[r2SCAN] cubic Ag in Fm-3m, substitutional In-Ni pair (both on Ag sites), periodic simulation cell of 108 sites: In–Ni distance in the lowest-energy configuration found = 2.76 Å